Calculated properties

gaseous SiF(OSiH3) (name: fluoro(siloxo)silicon) was studied in binary-encounter-Bethe (BEB) theory on G0W0 levels//ωB97X-D3(BJ) (remark: not checked against measurements), where its total electron-impact ionization cross section at 12 eV equals 0.212 Å², its total electron-impact ionization cross section at 15 eV equals 1.09 Å², its total electron-impact ionization cross section at 20 eV equals 3.12 Å², its total electron-impact ionization cross section at 30 eV equals 6.24 Å², its total electron-impact ionization cross section at 50 eV equals 8.81 Å² and its total electron-impact ionization cross section at 70 eV equals 9.45 Å². The reaction Zr(NH3)* + 4 F* → Zr vacancy + ZrF4(NH3)(g) at a top Zr atom (originally bonded to 6 F; already out on the surface, 6.4 Å from its lattice site) on fluorinated monoclinic ZrO2(-111) surface at a F coverage of 18.0 nm⁻² (with surface reconstruction, 1.33 nm² surface cell) was studied in RPBE//r2SCAN+rVV10 (remark: not checked against measurements; includes a rearrangement of the surface; the surface has many rebuilt forms, and lower ones may exist; the surface is metastable, as it has a lower form), where its desorption energy of the etch product equals -0.21 eV. Within HSE, P on Si's site near the interface of SiO2 on Si0.75Ge0.25(001) strained to Si (1.1 Å into the amorphous SiO2 from interface 1, at a site bonded to 4 O) (remark: one site in one model; a metastable level; this method missed its lab check; includes rebonding) is found to have a vertical level above valence band of Si0.75Ge0.25 (charge 0 to -1) of 0.47 eV, a relaxation energy after the vertical transition (charge 0 to -1) of 0.37 eV and a mass-weighted displacement ΔQ between the charge states (0/-1) of 3.1 amu^½ Å. gaseous WCl3(OH) (name: trichloro(hydroxo)tungsten) was studied in binary-encounter-Bethe (BEB) theory on G0W0 levels//ωB97X-D3(BJ) (remark: not checked against measurements), where its peak total electron-impact ionization cross section equals 17.4 Å² and its electron energy at the peak of the ionization cross section equals 72 eV. The 12 Zn atoms in amorphous oxide with a metal composition of In:Ga:Zn = 3:2:1 (quenched sample no. 7, free of defects) was studied in HSE06 on r2SCAN geometries (remark: such values missed their lab check; a learned potential made the glass), where its mean size of the quadrupole coupling C_Q of ⁶⁷Zn (over all) equals 21.6 MHz and its mean size of the quadrupole coupling C_Q of ⁶⁷Zn (over the 10 bonded to 4 O) equals 21.9 MHz. The reaction O-H* + Ga2Cl6 → O-Ga2Cl5* + HCl (first ligand exchange) on hydroxylated α-Al2O3(0001), with 15.3 bridging OH per nm² (1.37 nm² cell) was studied in r2SCAN+rVV10 (remark: this method missed its lab check on barriers; a barrierless path may exist; a higher saddle may lie on the way; other bonds change too; the path ends above the lowest product, and the step's own rise may be far lower), where its overall barrier (largest rise from any state to a later one, desorption included) equals 1.44 eV. Within PBEsol at r2SCAN's lattice, the Be_Al-V_N complex in AlN (aluminum nitride) (Cs-symmetric defect, net charge +1) is found to have a mean distance from Be to 3 N neighbours (for the defect's Be) of 1.703 Å. Within r2SCAN + transition-state theory, Cl on O's site in amorphous In-Ga-Zn oxide (In:Ga:Zn = 3:1:1) (mean over sites) (remark: a learned potential made the glass; not checked against measurements; a lower hop is often missed; one hop doesn't show how mobile it is) is found to have a log10 of the lowest-barrier hop's rate per second (charge +1, Cl moves to another place, at 100 °C) of -11.3, a log10 of the lowest-barrier hop's rate per second (charge +1, Cl moves to another place, at 250 °C) of -4.4 and a log10 of the lowest-barrier hop's rate per second (charge +1, Cl moves to another place, at 400 °C) of -0.6. An O atom (neighbours Zn at 1.94 Å (which has 3 O), Zn at 2.03 Å (4 O), In at 2.19 Å (6 O), In at 2.28 Å (6 O); 2.77 Å from the defect) at an O vacancy holding one H (charge -1; as H on metal; the missing O was bonded to 4 Zn; nearest metals Zn at 1.8 Å, Zn at 1.8 Å, Zn at 2.0 Å, Zn at 2.1 Å and Zn at 2.9 Å) in amorphous In-Zn-O with In:Zn = 1:2 was studied in LAK ΔSCF on r2SCAN geometries (remark: not checked against measurements; a learned potential made the glass; it may ionize in a larger cell; metals trap two of the electrons, and in HSE06 such forms are almost never as stable as charge +1; without the cell's charged background, about 0.2 eV higher per unit of positive charge), where its core-level O 1s binding-energy shift (relative to its element's mean in the defect-free film) equals 0.22 eV. the gas-phase dissociative ionization e⁻ + PdCl2(tmeda) → PdCl2 + tmeda⁺ + 2 e⁻ (tmeda: tetramethylethylenediamine) was studied in r2SCAN-D4//ωB97X-D3(BJ) (remark: not checked against measurements), where its thermochemical threshold energy at 0 K equals 9.74 eV. Ru(dmpd)2(ads) → Ru(CH3C(CH)CHC(CH2)CH3)(dmpd)(ads) + H(ads) on Ru(0001) bearing 7.5 NH per square nanometre (1.59 nm² cell, dmpd: 2,4-dimethylpentadienyl) was studied in harmonic transition-state theory on RPBE//rev-vdW-DF2 (remark: the layer has a lower arrangement that the search missed; may be too fast, as any rise to the separated fragments isn't counted), where its log10 of the reaction probability per collision from the gas (300 °C, if the layer doesn't block it) equals -32.1. Within r²SCAN, Re_Al in ordered Ga0.25Al0.75P (P-43m, No. 215) (ordered alloy) (remark: the spin is unsure) is found to have a local moment on the Re atom (charge -1, in its PAW sphere) of 0.41 μB. A Zn atom (bonded to 4 O at 1.88 to 2.02 Å) in amorphous In-Zn oxide (In:Zn = 1:5) (defect-free, quenched sample 4) was studied in HSE06 on r2SCAN geometries (remark: such values missed their lab check; a learned potential made the glass), where its quadrupole coupling C_Q of ⁶⁷Zn equals -23.9 MHz. SrTiO3 in the cubic Pm-3m structure with 12.5% of the Sr atoms replaced by La (2.1×10²¹ cm⁻³) (neutral dopants arranged periodically, fixed undoped r2SCAN cell, without spin-orbit interaction) was studied in r²SCAN (remark: not checked against measurements; forms that distort the whole host were lower), where its Fermi level above the conduction band edge equals 0.219 eV. gaseous mmp (name: 1-methoxy-2-methyl-2-propoxyl radical) was studied in binary-encounter-Bethe (BEB) theory on G0W0 levels//ωB97X-D3(BJ) (remark: not checked against measurements), where its total electron-impact ionization cross section at 10 eV equals 0.00824 Å², its total electron-impact ionization cross section at 12 eV equals 0.317 Å², its total electron-impact ionization cross section at 15 eV equals 1.54 Å², its total electron-impact ionization cross section at 20 eV equals 5.10 Å², its total electron-impact ionization cross section at 30 eV equals 10.8 Å² and its total electron-impact ionization cross section at 50 eV equals 15.8 Å². Within r²SCAN, the Si_In-V_In complex in InP (indium phosphide) (charge state -2) (remark: such values missed their lab check, which had only other elements; one k-point can split like atoms by about 0.3 eV) is found to have an initial-state P 2p binding-energy shift from the perfect crystal (one atom 4.2 Å from the defect's centre) of 0.05 eV, an initial-state In 3d binding-energy shift from the perfect crystal (mean over 4 atoms 5.4 Å from the defect's centre) of -0.65 eV and an initial-state In 3d binding-energy shift from the perfect crystal (one atom 6.1 Å from the defect's centre) of -0.63 eV. The etch step HBr(g) → Br (on 1 Zr) + H (on 1 O) (HBr splitting its H-Br bond, starting over Zr and O) on hydroxylated monoclinic ZrO2(001) (7.5 nm⁻² bridging OH) (1.07 nm² surface cell) was studied in r2SCAN+rVV10, where its zero-point correction to the reaction energy (from the separated reactants to the product) equals 0.15 eV. Within r²SCAN, an O atom (bonded to 2 In and 2 Ga; 2.92 Å from the defect) at interstitial H (charge -1; as H on metal; nearest metals Ga at 1.6 Å, In at 2.5 Å, Ga at 2.7 Å, Ga at 2.8 Å and In at 3.5 Å) in amorphous In-Ga-O with In:Ga = 1:2 (remark: not checked against measurements; a learned potential made the glass; usually not the lowest form at this charge; includes a lasting rearrangement of the glass; without the cell's charged background, about 0.2 eV higher per unit of positive charge; with the core hole its sign may differ) is found to have an initial-state O 1s binding-energy shift (relative to its element's mean in the defect-free film) of -0.06 eV and an initial-state O 1s binding-energy shift (relative to the same atom without the defect) of -0.19 eV. an O vacancy near the interface of nitrided SiO2 on 4H-SiC(11-20) (at a depth of 0.6 Å in amorphous SiO2 from interface 1, 2-fold coordinated by Si) was studied in HISS (remark: one site in one model; the defect moves or rebonds away from this site; the same calculation in HSE06 missed its lab check), where its effective correlation energy U (charge -1) equals -1.25 eV. Within rev-vdW-DF2, an ordered monolayer of the alkene C20H40 (Si-H* + R-CH=CH2 → Si-CH2CH2R*, R = octadecyl) on H-capped Si(110) (every first-layer Si bearing a single H) (Γ = 3.19 molecules nm⁻², 2/cell) (remark: not checked against measurements) is found to have a reaction energy per molecule (from the uncoated surface and the gas, negative if favourable) of -2.84 eV and a reaction energy per area (from the uncoated surface and the gas, negative if favourable) of -9.0 eV/nm². Within r2SCAN on PBEsol geometries, Ag_Ta at the 1/2⟨111⟩ screw dislocation in Ta (tantalum) (Im-3m, No. 229) (b = 1/2⟨111⟩, ξ ∥ ⟨111⟩, defect repeated periodically every 8.5 Å along the line) (remark: this method missed its lab check; only the best place tried, as it's hardly bound or is repelled) is found to have a binding energy to the dislocation (positive if they attract) of 0.00 eV. a single Nb atom adsorbed on monolayer 1T-SnS2 was studied in r2SCAN+rVV10, where its distance to the nearest S atom (at its lowest site) equals 2.34 Å, its height above the clean surface's outermost atom (at its lowest site) equals -0.06 Å, its Bader charge (at its lowest site) equals 1.48 e and its magnitude of its Hirshfeld spin moment (at its lowest site) equals 0.33 μB. Within RPBE, a single Co adatom on Mo(110) with 0.25 ML Pb substituted into the top layer (remark: the same calculation in r2SCAN+rVV10 missed its lab check on metal adatoms; the adatom is metastable, as it's lower once it enters or rearranges the surface; the added element's arrangement is assumed) is found to have an adsorption energy from the free atom (negative if bound) of -3.403 eV. Within LAK with a full core hole on r2SCAN geometries, an O atom (neighbours Zn at 2.03 Å (which has 4 O), In at 2.15 Å (6 O), In at 2.15 Å (6 O), In at 2.39 Å (6 O)) in amorphous In-Zn-O with In:Zn = 5:1 (defect-free quenched configuration #4, spectral broadening 1 eV, measured ZnO peak used as the energy calibration standard) (remark: not checked against measurements; a learned potential made the glass) is found to have a peak cross-section of the O K-edge absorption (1st of 2 peaks) of 0.90 Mb and a peak cross-section of the O K-edge absorption (2nd of 2 peaks) of 0.86 Mb. The etch step (*Ge)(*GeH)(*Si)Si(OH) + HF(g) + H2O(g) → (*Ge)(*Si)SiF(OH) + *GeH2 + H2O(g) (HF breaking the Si-Ge dimer bond, with H2O as the proton's relay) on dimerized Si0.5Ge0.5(100) with OH at the Si end and H at the Ge end of each dimer, on alternating sides of the row (Si site with initial bond lengths Si–O 1.66 Å, Si–Si 2.36 Å, Si–Ge 2.40 and 2.46 Å, cleavage of the 2.46 Å bond, 1.22 nm² surface cell) was studied in r2SCAN+rVV10 (remark: one random arrangement of the alloy), where its change in the cell's outward dipole (after the step, with any gaseous product gone, from the surface before the step) equals -0.07 e Å. Within LAK on r2SCAN geometries, a Zn atom (bonded to 4 O; 3.68 Å from the defect) at an O vacancy (charge 0; the missing O was bonded to 2 Ga and 1 Zn; nearest metals Zn at 1.5 Å, Ga at 1.9 Å, Ga at 2.4 Å, Ga at 2.9 Å and Zn at 3.2 Å) in amorphous Ga-Zn oxide (Ga:Zn = 1:2) (remark: such values missed their lab check; a learned potential made the glass; includes a lasting rearrangement of the glass) is found to have a quadrupole coupling C_Q of ⁶⁷Zn of 33.9 MHz. Ti-doped 2H-MoSe2 (P63/mmc) with 4.17% of Mo sites substituted (6.7×10²⁰ cm⁻³) (neutral dopants periodically arranged in the layered bulk, cell fixed to the undoped r2SCAN+rVV10 one, spin-orbit interaction omitted) was studied in HSE06 on r2SCAN+rVV10 geometries (remark: not checked against measurements; its carriers are neither clearly free nor bound), where its shift on doping of the lowest level into which the conduction band edge splits equals 0.006 eV, its spectral weight of the lowest level into which the conduction band edge splits equals 46 %, its shift on doping of the second-lowest level into which the conduction band edge splits equals 0.084 eV and its spectral weight of the second-lowest level into which the conduction band edge splits equals 44 %. Within r2SCAN + one-dimensional multiphonon theory with HSE06 coupling, P_O in ZnO (zinc oxide) (M_tot = 1 μ_B at q = +4, M_tot = 0 μ_B at q = +3) (remark: it has rearranged away from the named sites; one charge is never the lowest (negative U); the same atoms are lower as another defect; an unsure charge correction; one vibration describes it poorly; one charge would lose its carrier to a band; from an extrapolated curve; near or past the s-wave limit, so it only shows fast capture; depends on where the coupling is taken; such values missed their lab check badly, and real capture can be far faster) is found to have a direct multiphonon capture cross-section at 300 K (electron capture at charge +4) of 6.4e-13 cm². Na-doped tetragonal (P42/nmc) HfO2 with Na on 6.25% of cation sites and compensating vacancies on 4.69% of O sites (stress-free, Hf30Na2O61 SQS supercell, one configuration) was studied in r2SCAN+rVV10 (remark: this method missed its lab check; the tetragonal cell is distorted, and is tetragonal only on average), where its energy relative to the polar Pca21 phase equals -43.6 meV per formula unit. Within r2SCAN+rVV10, a C atom (in C12H29O4Zr; bonded to H, O and 2 C; C-O 1.46 Å, C-C 1.51 Å) of reacted Zr(OiPr)4 (turned into C12H29O4Zr (with H from the slab, on O)) on hydroxylated α-cristobalite SiO2(101) (single silanols, 4.9 OH/nm²) (surface coverage 0.61 nm⁻²) (remark: other products may be lower) is found to have a bond length C-H of 1.09 Å and a height above the adsorbate-free surface's top heavy atom of 1.6 Å. Within LAK on r2SCAN geometries, wurtzite CdS (P63mc) with an In-for-Cd substitution level of 2.78%, 5.5×10²⁰ per cm³ (neutral dopants in a periodic supercell, lattice constants fixed at the undoped r2SCAN+rVV10 values, without SOC) (remark: not checked against measurements) is found to have a dopant scattering potential for electrons (rms matrix element times cell volume, between states 0.47 Å⁻¹ apart and 0.85 eV from the band edge) of 190 eV Å³. Within HSE06 ΔSCF on r2SCAN geometries, Ti on Mo's site next to a vacancy of S in 2H-MoS2 (P63/mmc) (2H polytype, at the measured lattice, charge -2, atom: Mo with 5 S at 2.37 to 2.40 Å, 2.4 Å from the defect) (remark: such values missed their lab check, which had only other elements) is found to have a core-level Mo 3d binding-energy shift (relative to the perfect crystal) of -1.29 eV.